Relaxed structures from a DFT study of Se on Si's site next to Te on Si's site in Si (Fd-3m)

They can include metastable forms and reference structures, such as a clean host or a free molecule. Learned potentials proposed many of the starting structures, and made any amorphous part.

A periodic cell (SeSi254Te, charge +2), relaxed in HSE06:
256
Lattice="-10.8781 10.8781 10.8781 10.8781 -10.8781 10.8781 10.8781 10.8781 -10.8781" pbc="T T T"
Si 9.51 12.239 -6.832
Si 6.801 14.951 -6.8
Se 11.669 8.949 -6.23
Si 16.312 5.442 -5.43
Si 8.137 8.154 -5.435
Si 8.161 13.593 -5.43
Si 13.665 8.016 -5.296
Si 10.735 10.946 -5.297
Si 6.784 6.793 -4.074
Si 6.79 12.235 -4.074
Si 12.225 6.713 -3.993
Si 9.432 9.506 -3.994
Si 8.16 5.442 -2.722
Si 13.605 5.379 -2.66
Si 5.43 8.163 -2.718
Si 10.873 8.154 -2.698
Si 2.717 10.881 -2.718
Si 8.099 10.887 -2.66
Si 5.434 13.602 -2.719
Si 14.957 1.358 -1.36
Si 6.802 4.083 -1.364
Si 4.073 6.806 -1.363
Si 14.954 6.793 -1.351
Si 4.077 12.238 -1.36
Si 9.512 12.235 -1.351
Si 1.36 14.961 -1.353
Si 12.23 4.043 -1.323
Si 9.512 6.793 -1.346
Si 6.762 9.511 -1.323
Si 12.23 9.511 -1.341
Si 2.761 2.788 -0.068
Si 8.178 2.732 -0.013
Si 13.602 2.698 0.021
Si 19.031 2.722 -0.002
Si 10.882 5.438 0.008
Si 5.451 5.459 -0.013
Si 2.717 8.165 -0.001
Si 8.156 8.163 0.008
Si -0.001 10.877 -0.001
Si 5.417 10.883 0.021
Si 2.716 13.595 0
Si 5.44 16.313 -0.002
Si 2.717 19.033 -0.034
Si 1.293 1.512 1.208
Si 14.953 -1.36 1.359
Si 20.389 -1.326 1.359
Si 12.238 1.348 1.372
Si 6.834 1.37 1.35
Si 17.667 1.365 1.354
Si 4.088 4.115 1.35
Si 9.525 4.083 1.366
Si 14.957 4.079 1.362
Si 1.355 6.809 1.355
Si 6.802 6.806 1.366
Si 12.239 6.798 1.365
Si 4.067 9.519 1.372
Si 9.517 9.521 1.365
Si 1.359 12.235 1.359
Si 6.798 12.238 1.362
Si 4.084 14.949 1.354
Si 1.393 17.67 1.359
Te 2.72 0.002 2.718
Si 8.18 0.006 2.714
Si 13.598 -0.006 2.726
Si 19.007 -0.003 2.723
Si 10.884 2.721 2.721
Si 16.314 2.72 2.722
Si -0.005 2.753 2.721
Si 5.507 2.788 2.677
Si -2.723 5.443 2.724
Si 13.599 5.438 2.722
Si 2.724 5.461 2.714
Si 8.178 5.46 2.718
Si -0.003 8.163 2.718
Si 5.44 8.165 2.721
Si 10.882 8.163 2.719
Si 2.713 10.879 2.726
Si 8.157 10.881 2.722
Si -0.004 13.59 2.716
Si 5.439 13.595 2.722
Si 2.716 16.289 2.723
Si -0.143 18.895 2.651
Si 4.079 17.67 4.046
Si 6.823 -1.353 4.073
Si 12.237 -1.36 4.08
Si 17.658 -1.367 4.086
Si 9.528 1.365 4.083
Si 14.953 1.36 4.08
Si 4.23 1.511 4.145
Si 1.366 4.104 4.073
Si 6.833 4.114 4.088
Si 12.24 4.081 4.081
Si -1.36 6.802 4.076
Si 4.083 6.809 4.083
Si 9.529 6.81 4.083
Si 1.359 9.518 4.08
Si 6.8 9.521 4.081
Si -1.361 12.233 4.077
Si 4.079 12.235 4.08
Si 1.352 14.939 4.086
Si 6.792 14.961 4.078
Si -1.446 17.592 4.092
Si 10.878 -5.437 5.436
Si 8.166 -2.721 5.441
Si 13.597 -2.715 5.435
Si 5.472 -0.001 5.443
Si 10.882 0.002 5.442
Si 16.309 0.003 5.443
Si 8.169 2.725 5.439
Si 13.596 2.72 5.44
Si 2.717 2.753 5.444
Si -5.437 5.435 5.44
Si -0.002 5.447 5.441
Si 10.88 5.441 5.438
Si 5.444 5.45 5.439
Si -2.718 8.16 5.436
Si 2.721 8.163 5.442
Si 8.16 8.162 5.438
Si 0.004 10.878 5.434
Si 5.439 10.877 5.44
Si -2.722 13.59 5.435
Si 2.722 13.59 5.443
Si -0.005 16.296 5.444
Si 9.514 -6.793 6.792
Si 6.799 -4.076 6.795
Si 12.234 -4.068 6.787
Si 9.521 -1.356 6.798
Si 14.951 -1.357 6.8
Si 4.079 -1.326 6.806
Si 1.392 1.361 6.806
Si 6.814 1.373 6.81
Si 12.238 1.364 6.802
Si -1.357 4.08 6.795
Si 4.091 4.095 6.81
Si 9.524 4.085 6.803
Si 14.956 4.079 6.797
Si -4.075 6.795 6.792
Si 1.362 6.802 6.798
Si 6.804 6.805 6.803
Si 12.241 6.8 6.796
Si -1.349 9.515 6.787
Si 4.083 9.52 6.802
Si 9.518 9.522 6.796
Si -4.076 12.232 6.791
Si 1.361 12.233 6.8
Si 6.798 12.237 6.797
Si -1.366 14.944 6.804
Si 4.076 14.949 6.805
Si 13.599 -5.419 8.138
Si -5.434 8.159 8.148
Si -2.7 10.88 8.138
Si -5.427 13.61 8.139
Si 8.157 -5.438 8.158
Si 5.433 -2.729 8.155
Si 10.878 -2.717 8.157
Si 2.715 -0.003 8.187
Si 8.162 -0.004 8.162
Si -0.01 2.715 8.155
Si 5.44 2.722 8.163
Si 10.877 2.723 8.163
Si -2.72 5.439 8.158
Si 2.715 5.443 8.162
Si 8.159 5.44 8.159
Si 13.593 5.436 8.154
Si 0.002 8.159 8.157
Si 5.441 8.158 8.163
Si 10.876 8.157 8.151
Si 2.721 10.876 8.16
Si 8.155 10.874 8.154
Si 0.004 13.59 8.16
Si 5.442 13.593 8.159
Si 6.795 -6.796 9.515
Si 12.228 -6.764 9.483
Si 9.514 -4.073 9.513
Si 6.792 -1.359 9.515
Si 12.235 -1.357 9.517
Si 4.084 1.365 9.527
Si 9.519 1.359 9.519
Si -4.077 4.076 9.515
Si 1.36 4.073 9.515
Si 6.801 4.082 9.521
Si -6.787 6.787 9.502
Si -1.354 6.795 9.513
Si 4.078 6.8 9.519
Si 9.521 6.802 9.517
Si -4.045 9.51 9.483
Si 1.362 9.517 9.517
Si 6.801 9.519 9.525
Si -6.79 12.248 9.483
Si -1.353 12.232 9.515
Si -5.371 10.921 10.81
Si 10.873 10.877 10.845
Si 5.442 -5.439 10.883
Si 10.877 -5.428 10.872
Si 2.722 -2.723 10.886
Si 8.154 -2.72 10.875
Si -0.004 0.004 10.886
Si 5.439 -0.003 10.881
Si -2.721 2.724 10.883
Si 2.716 2.72 10.881
Si 8.157 2.715 10.874
Si -0.001 5.435 10.875
Si 5.434 5.439 10.874
Si 10.868 5.443 10.883
Si 8.161 8.149 10.883
Si -2.709 8.158 10.872
Si 2.718 8.158 10.878
Si 0.006 10.877 10.877
Si 5.436 10.875 10.878
Si -6.648 9.453 12.087
Si 9.506 -6.783 12.225
Si 6.798 -4.078 12.239
Si 4.079 -1.36 12.241
Si 9.514 -1.358 12.234
Si 1.359 1.36 12.241
Si 6.798 1.358 12.238
Si -1.359 4.079 12.239
Si 4.077 4.079 12.238
Si 9.512 4.071 12.241
Si -4.064 6.787 12.225
Si 1.36 6.795 12.234
Si 6.79 6.793 12.241
Si -1.35 9.515 12.233
Si 5.439 -2.72 13.599
Si 2.713 -0.006 13.597
Si 8.157 -0.002 13.595
Si -0.002 2.72 13.599
Si 5.417 2.699 13.593
Si -2.716 5.436 13.602
Si 2.717 5.438 13.595
Si 8.099 5.38 13.59
Si -5.406 8.154 13.599
Si 0.004 8.156 13.596
Si 5.43 8.155 13.594
Si 4.083 -4.083 14.956
Si 1.359 -1.36 14.958
Si 6.8 -1.361 14.954
Si 4.067 1.348 14.956
Si -1.364 1.364 14.956
Si 6.762 4.043 14.965
Si 1.357 4.081 14.955
Si -1.358 6.8 14.954
Si 4.073 6.798 14.955
Si 2.721 -2.722 16.313
Si -0.003 0.002 16.313
Si 5.44 -0.001 16.311
Si -2.724 2.722 16.318
Si 2.717 2.721 16.311
Si 5.43 5.438 16.313
Si 4.084 -1.363 17.667
Si 1.355 1.365 17.667
Si 4.073 4.083 17.67
Si 2.724 0.006 19.015
Si -0.001 2.725 19.026
Si 1.366 -1.353 20.372
Si -1.372 1.373 20.38

A periodic cell (SeSi254Te, charge +2), relaxed in DD-r2SCAN (8.5% exact exchange):
256
Lattice="-10.8755 10.8755 10.8755 10.8755 -10.8755 10.8755 10.8755 10.8755 -10.8755" pbc="T T T"
Si 9.51 12.235 -6.829
Si 6.8 14.947 -6.798
Se 11.682 8.963 -6.244
Si 16.308 5.441 -5.428
Si 8.133 8.151 -5.432
Si 8.159 13.589 -5.428
Si 13.661 8.013 -5.293
Si 10.731 10.942 -5.294
Si 6.782 6.791 -4.072
Si 6.788 12.232 -4.072
Si 12.221 6.71 -3.991
Si 9.429 9.503 -3.991
Si 8.158 5.44 -2.721
Si 13.603 5.378 -2.659
Si 5.429 8.161 -2.717
Si 10.87 8.151 -2.695
Si 2.716 10.878 -2.717
Si 8.097 10.884 -2.659
Si 5.432 13.598 -2.718
Si 14.953 1.357 -1.359
Si 6.8 4.082 -1.363
Si 4.072 6.805 -1.362
Si 14.951 6.792 -1.35
Si 4.076 12.235 -1.359
Si 9.51 12.232 -1.35
Si 1.36 14.957 -1.353
Si 12.227 4.042 -1.323
Si 9.509 6.791 -1.344
Si 6.76 9.509 -1.323
Si 12.227 9.509 -1.341
Si 2.76 2.788 -0.069
Si 8.176 2.731 -0.012
Si 13.599 2.698 0.021
Si 19.027 2.721 -0.002
Si 10.879 5.436 0.009
Si 5.45 5.457 -0.012
Si 2.717 8.163 -0.001
Si 8.154 8.161 0.009
Si -0.001 10.874 0
Si 5.416 10.88 0.021
Si 2.716 13.592 0
Si 5.439 16.309 -0.002
Si 2.717 19.027 -0.033
Si 1.29 1.514 1.205
Si 14.95 -1.36 1.359
Si 20.385 -1.328 1.36
Si 12.235 1.348 1.372
Si 6.832 1.369 1.35
Si 17.664 1.364 1.355
Si 4.088 4.114 1.35
Si 9.523 4.082 1.366
Si 14.953 4.078 1.362
Si 1.355 6.807 1.355
Si 6.8 6.805 1.366
Si 12.237 6.796 1.365
Si 4.066 9.517 1.372
Si 9.515 9.518 1.365
Si 1.358 12.232 1.359
Si 6.796 12.235 1.362
Si 4.083 14.945 1.355
Si 1.391 17.667 1.36
Te 2.728 0.009 2.71
Si 8.178 0.005 2.714
Si 13.594 -0.006 2.725
Si 19.004 -0.004 2.723
Si 10.881 2.72 2.721
Si 16.31 2.719 2.722
Si -0.006 2.753 2.72
Si 5.507 2.788 2.678
Si -2.723 5.442 2.723
Si 13.596 5.437 2.722
Si 2.724 5.459 2.714
Si 8.177 5.459 2.717
Si -0.003 8.161 2.717
Si 5.438 8.163 2.721
Si 10.88 8.161 2.719
Si 2.712 10.876 2.725
Si 8.155 10.878 2.722
Si -0.004 13.586 2.716
Si 5.437 13.592 2.722
Si 2.715 16.286 2.723
Si -0.144 18.889 2.652
Si 4.078 17.667 4.047
Si 6.821 -1.353 4.072
Si 12.234 -1.36 4.079
Si 17.654 -1.367 4.086
Si 9.526 1.364 4.082
Si 14.95 1.36 4.079
Si 4.233 1.514 4.148
Si 1.366 4.103 4.072
Si 6.833 4.114 4.088
Si 12.237 4.08 4.081
Si -1.359 6.8 4.075
Si 4.083 6.807 4.082
Si 9.527 6.809 4.082
Si -4.077 9.514 4.076
Si 1.359 9.516 4.079
Si 6.798 9.519 4.081
Si -1.361 12.229 4.076
Si 4.078 12.232 4.079
Si 1.352 14.935 4.086
Si 6.79 14.957 4.077
Si -1.447 17.586 4.092
Si 10.876 -5.436 5.435
Si 8.164 -2.72 5.44
Si 13.594 -2.714 5.433
Si 5.471 -0.001 5.443
Si 10.879 0.002 5.441
Si 16.305 0.003 5.441
Si 8.167 2.725 5.438
Si 13.593 2.719 5.439
Si 2.717 2.753 5.443
Si -5.435 5.433 5.439
Si -0.002 5.445 5.439
Si 5.443 5.449 5.438
Si 10.878 5.44 5.437
Si -2.717 8.157 5.435
Si 2.72 8.161 5.441
Si 8.158 8.16 5.437
Si 0.004 10.876 5.433
Si 5.438 10.874 5.439
Si -2.721 13.586 5.434
Si 2.722 13.586 5.441
Si -0.006 16.29 5.444
Si 9.511 -6.792 6.791
Si 6.798 -4.075 6.794
Si 12.231 -4.066 6.786
Si 9.518 -1.356 6.797
Si 14.948 -1.357 6.798
Si 4.078 -1.327 6.803
Si 1.391 1.359 6.803
Si 6.813 1.372 6.81
Si 12.236 1.364 6.801
Si -1.357 4.079 6.794
Si 4.091 4.095 6.81
Si 9.522 4.084 6.802
Si 14.952 4.078 6.796
Si -4.073 6.793 6.791
Si 1.362 6.8 6.797
Si 6.802 6.804 6.802
Si 12.238 6.798 6.795
Si -1.348 9.512 6.786
Si 4.082 9.517 6.801
Si 9.516 9.519 6.795
Si -4.075 12.229 6.79
Si 1.361 12.229 6.798
Si 6.796 12.234 6.796
Si -1.366 14.939 6.804
Si 4.075 14.945 6.803
Si 13.596 -5.417 8.136
Si -5.432 8.156 8.146
Si 10.874 8.155 8.149
Si -2.698 10.877 8.136
Si -5.426 13.607 8.137
Si 8.155 -5.437 8.156
Si 5.432 -2.728 8.154
Si 10.876 -2.716 8.155
Si 2.715 -0.004 8.184
Si 8.161 -0.004 8.16
Si -0.01 2.714 8.154
Si 5.439 2.721 8.162
Si 10.874 2.722 8.161
Si -2.719 5.437 8.156
Si 2.714 5.442 8.16
Si 8.157 5.438 8.158
Si 13.59 5.434 8.152
Si 0.002 8.157 8.155
Si 5.44 8.156 8.161
Si 2.721 10.873 8.158
Si 8.153 10.871 8.152
Si 0.004 13.586 8.159
Si 5.441 13.589 8.158
Si 6.793 -6.794 9.514
Si 12.226 -6.761 9.48
Si 9.511 -4.072 9.511
Si 6.79 -1.358 9.513
Si 12.233 -1.357 9.515
Si 4.083 1.364 9.525
Si 9.517 1.358 9.517
Si -4.076 4.075 9.514
Si 1.36 4.072 9.513
Si 6.8 4.081 9.52
Si -6.785 6.785 9.5
Si -1.353 6.793 9.511
Si 4.077 6.799 9.517
Si 9.519 6.801 9.515
Si -4.043 9.507 9.48
Si 1.362 9.514 9.515
Si 6.8 9.517 9.523
Si -6.788 12.245 9.481
Si -1.353 12.229 9.513
Si -5.369 10.917 10.806
Si 10.87 10.874 10.842
Si 5.441 -5.438 10.881
Si 10.875 -5.427 10.87
Si 2.722 -2.722 10.884
Si 8.152 -2.72 10.873
Si -0.004 0.003 10.884
Si 5.437 -0.003 10.878
Si -2.72 2.723 10.881
Si 2.716 2.719 10.878
Si 8.156 2.714 10.872
Si -0.001 5.433 10.873
Si 5.432 5.437 10.872
Si 10.866 5.441 10.881
Si 8.159 8.147 10.881
Si -2.708 8.156 10.87
Si 2.717 8.156 10.875
Si 0.006 10.874 10.875
Si 5.435 10.873 10.876
Si -6.643 9.447 12.08
Si 9.504 -6.781 12.222
Si 6.796 -4.077 12.236
Si 4.078 -1.36 12.239
Si 9.512 -1.358 12.231
Si 1.358 1.36 12.239
Si 6.796 1.357 12.235
Si -1.358 4.078 12.236
Si 4.076 4.078 12.235
Si 9.51 4.07 12.238
Si -4.062 6.785 12.222
Si 1.36 6.794 12.231
Si 6.788 6.792 12.238
Si -1.35 9.512 12.231
Si 5.438 -2.72 13.596
Si 2.712 -0.006 13.594
Si 8.155 -0.002 13.592
Si -0.001 2.719 13.596
Si 5.416 2.698 13.59
Si -2.715 5.434 13.599
Si 2.716 5.437 13.592
Si 8.097 5.378 13.586
Si -5.404 8.151 13.596
Si 0.004 8.154 13.593
Si 5.429 8.153 13.591
Si 4.082 -4.082 14.953
Si 1.359 -1.36 14.955
Si 4.066 1.348 14.953
Si -1.363 1.364 14.953
Si 6.76 4.042 14.961
Si 1.357 4.08 14.951
Si -1.357 6.798 14.951
Si 4.072 6.796 14.952
Si 2.72 -2.721 16.31
Si -0.003 0.002 16.31
Si 5.438 -0.002 16.307
Si -2.724 2.722 16.314
Si 2.717 2.72 16.307
Si 5.429 5.436 16.309
Si 4.083 -1.363 17.663
Si 1.355 1.364 17.663
Si 4.072 4.082 17.666
Si 2.724 0.005 19.011
Si -0.001 2.725 19.021
Si 1.366 -1.353 20.368
Si -1.372 1.372 20.375

A periodic cell (SeSi254Te, charge +2), relaxed in r2SCAN:
256
Lattice="-10.8885 10.8885 10.8885 10.8885 -10.8885 10.8885 10.8885 10.8885 -10.8885" pbc="T T T"
Si 9.52 12.251 -6.837
Si 6.807 14.966 -6.806
Se 11.689 8.967 -6.245
Si 8.142 8.161 -5.438
Si 13.681 8.021 -5.299
Si 10.743 10.959 -5.299
Si 6.79 6.799 -4.077
Si 6.796 12.247 -4.077
Si 12.236 6.719 -3.996
Si 9.44 9.515 -3.996
Si 8.168 5.446 -2.724
Si 13.619 5.385 -2.662
Si 5.435 8.171 -2.72
Si 10.882 8.161 -2.698
Si 2.719 10.891 -2.721
Si 8.106 10.898 -2.662
Si 5.439 13.615 -2.721
Si 14.971 1.359 -1.36
Si 6.808 4.087 -1.364
Si 4.077 6.813 -1.364
Si 14.969 6.8 -1.352
Si 4.081 12.25 -1.36
Si 9.521 12.247 -1.352
Si 1.362 14.974 -1.355
Si 12.242 4.047 -1.324
Si 9.521 6.799 -1.346
Si 6.768 9.52 -1.324
Si 12.242 9.52 -1.343
Si 2.763 2.791 -0.069
Si 8.185 2.734 -0.012
Si 13.615 2.701 0.021
Si 19.05 2.724 -0.002
Si 10.892 5.442 0.009
Si 5.456 5.464 -0.012
Si 2.72 8.173 -0.001
Si 8.164 8.171 0.009
Si -0.001 10.887 0
Si 5.423 10.893 0.021
Si 2.719 13.608 0
Si 5.446 16.328 -0.002
Si 2.721 19.049 -0.034
Si 1.291 1.516 1.206
Si 14.968 -1.362 1.361
Si 20.409 -1.329 1.36
Si 12.25 1.349 1.373
Si 6.84 1.371 1.352
Si 17.685 1.366 1.356
Si 4.092 4.118 1.352
Si 9.534 4.086 1.367
Si 14.971 4.083 1.363
Si 1.357 6.815 1.357
Si 6.808 6.813 1.367
Si 12.251 6.804 1.367
Si 4.071 9.528 1.373
Si 9.526 9.53 1.367
Si 1.36 12.246 1.361
Si 6.804 12.25 1.363
Si 4.088 14.963 1.356
Si 1.392 17.687 1.36
Te 2.724 0.002 2.72
Si 8.187 0.005 2.717
Si 13.611 -0.006 2.728
Si 19.028 -0.004 2.726
Si 10.894 2.723 2.724
Si 16.33 2.722 2.725
Si -0.006 2.756 2.723
Si 5.513 2.791 2.682
Si -2.726 5.449 2.727
Si 13.613 5.443 2.725
Si 2.727 5.465 2.717
Si 8.187 5.465 2.721
Si -0.003 8.17 2.721
Si 5.445 8.173 2.724
Si 10.893 8.171 2.722
Si 2.716 10.889 2.728
Si 8.165 10.891 2.725
Si -0.004 13.603 2.719
Si 5.444 13.608 2.725
Si 2.718 16.306 2.726
Si -0.145 18.91 2.652
Si 6.829 -1.354 4.077
Si 12.249 -1.361 4.084
Si 17.675 -1.368 4.09
Si 9.537 1.366 4.087
Si 14.968 1.362 4.084
Si 1.367 4.107 4.077
Si 6.841 4.119 4.092
Si 12.252 4.085 4.085
Si -1.361 6.808 4.08
Si 4.087 6.815 4.087
Si 9.539 6.817 4.087
Si -4.082 9.526 4.081
Si 1.36 9.527 4.084
Si 6.806 9.53 4.085
Si -1.362 12.244 4.081
Si 4.083 12.246 4.084
Si 1.354 14.953 4.09
Si 6.799 14.974 4.082
Si -1.448 17.607 4.096
Si 4.084 17.687 4.052
Si 4.238 1.516 4.153
Si 10.889 -5.442 5.442
Si 8.174 -2.724 5.446
Si 13.61 -2.717 5.44
Si 5.478 -0.001 5.45
Si 10.892 0.002 5.447
Si 16.324 0.003 5.448
Si 8.177 2.728 5.445
Si 13.609 2.723 5.445
Si 2.721 2.756 5.45
Si -5.442 5.44 5.445
Si 10.891 5.446 5.444
Si -0.002 5.452 5.446
Si 5.45 5.455 5.445
Si -2.72 8.167 5.442
Si 2.724 8.17 5.447
Si 8.168 8.169 5.444
Si 0.004 10.889 5.44
Si 5.444 10.887 5.445
Si -2.725 13.602 5.44
Si 2.725 13.603 5.448
Si 5.44 -5.442 5.454
Si -2.72 2.718 5.454
Si -0.006 16.309 5.45
Si 9.523 -6.8 6.799
Si 6.806 -4.08 6.802
Si 12.246 -4.071 6.794
Si 9.53 -1.358 6.805
Si 14.966 -1.359 6.806
Si 4.084 -1.329 6.812
Si 1.392 1.362 6.812
Si 6.822 1.374 6.818
Si 12.25 1.365 6.809
Si -1.358 4.085 6.802
Si 4.096 4.1 6.818
Si 9.534 4.089 6.81
Si 14.97 4.082 6.804
Si -4.078 6.801 6.799
Si 1.364 6.808 6.805
Si 6.81 6.812 6.809
Si 12.252 6.806 6.803
Si -1.35 9.524 6.794
Si 4.087 9.529 6.809
Si 9.528 9.531 6.803
Si -4.08 12.244 6.798
Si 1.363 12.244 6.806
Si 6.804 12.248 6.804
Si -1.368 14.957 6.812
Si 4.08 14.963 6.811
Si 13.612 -5.423 8.146
Si -2.702 10.89 8.146
Si -5.432 13.623 8.147
Si 8.166 -5.444 8.166
Si 5.44 -2.732 8.164
Si 10.889 -2.719 8.165
Si 2.718 -0.004 8.194
Si 8.171 -0.004 8.17
Si -0.01 2.718 8.164
Si 5.446 2.724 8.171
Si 10.887 2.725 8.171
Si -2.722 5.444 8.166
Si 2.717 5.449 8.17
Si 8.166 5.445 8.167
Si 13.606 5.441 8.162
Si -5.439 8.166 8.155
Si 0.003 8.167 8.164
Si 5.446 8.166 8.171
Si 10.887 8.165 8.159
Si 2.724 10.886 8.168
Si 8.162 10.884 8.162
Si 0.004 13.602 8.169
Si 5.448 13.605 8.167
Si 6.802 -6.802 9.525
Si 12.24 -6.769 9.492
Si 9.523 -4.077 9.522
Si 6.799 -1.36 9.525
Si 12.247 -1.358 9.526
Si 4.088 1.366 9.536
Si 9.529 1.36 9.528
Si -4.081 4.08 9.525
Si 1.362 4.077 9.525
Si 6.808 4.086 9.531
Si -6.793 6.793 9.511
Si -1.355 6.801 9.522
Si 4.082 6.807 9.528
Si 9.53 6.808 9.526
Si -4.048 9.519 9.492
Si 1.363 9.526 9.526
Si 6.807 9.529 9.534
Si -1.354 12.244 9.524
Si -6.796 12.259 9.493
Si -5.376 10.929 10.82
Si 5.448 -5.445 10.894
Si 10.888 -5.433 10.883
Si 2.725 -2.726 10.897
Si 8.162 -2.723 10.886
Si -0.004 0.003 10.897
Si 5.444 -0.003 10.891
Si -2.723 2.726 10.894
Si 2.719 2.722 10.891
Si 8.165 2.717 10.885
Si -0.001 5.44 10.886
Si 5.439 5.444 10.885
Si 10.878 5.447 10.893
Si -2.711 8.166 10.883
Si 2.721 8.166 10.888
Si 8.168 8.157 10.893
Si 0.006 10.887 10.888
Si 5.441 10.886 10.889
Si 10.883 10.888 10.855
Si -6.651 9.458 12.095
Si 9.515 -6.789 12.237
Si 9.524 -1.36 12.246
Si 6.804 1.359 12.25
Si 4.081 4.083 12.25
Si -4.067 6.793 12.237
Si 1.362 6.802 12.246
Si -1.352 9.524 12.245
Si 6.804 -4.081 12.251
Si 4.083 -1.362 12.253
Si 1.36 1.362 12.253
Si -1.36 4.082 12.251
Si 9.521 4.074 12.252
Si 6.796 6.8 12.252
Si 5.444 -2.723 13.612
Si 2.716 -0.006 13.61
Si 8.165 -0.002 13.608
Si -0.001 2.723 13.612
Si 5.423 2.701 13.606
Si -2.718 5.441 13.615
Si 2.719 5.443 13.608
Si 8.106 5.385 13.602
Si -5.411 8.161 13.612
Si 0.004 8.164 13.609
Si 5.436 8.163 13.608
Si 4.087 -4.087 14.971
Si 1.36 -1.361 14.972
Si 4.071 1.349 14.971
Si -1.365 1.365 14.971
Si 6.768 4.047 14.979
Si 1.359 4.085 14.969
Si -1.359 6.806 14.969
Si 4.077 6.804 14.97
Si 2.724 -2.725 16.329
Si -0.003 0.002 16.329
Si 5.445 -0.002 16.327
Si -2.727 2.725 16.334
Si 2.72 2.723 16.327
Si 5.435 5.442 16.329
Si 4.087 -1.365 17.684
Si 1.357 1.366 17.684
Si 4.077 4.086 17.687
Si 2.727 0.005 19.034
Si -0.001 2.728 19.044
Si 1.367 -1.354 20.392
Si -1.374 1.374 20.399
